## Li2AgTaSeS3 (P1)
TM results
remark: doubtful: it includes the strain energy of another functional's geometry
energy relative to the Cm ordering with 100% unlike pairs: 209.5 meV per atom

## Ag2ZnSnS3Te (Cm), Cm order with 67% unlike pairs
MS-PBEl results
remark: doubtful: it includes the strain energy of another functional's geometry
energy relative to the Cm ordering with 100% unlike pairs: 21.09 meV per atom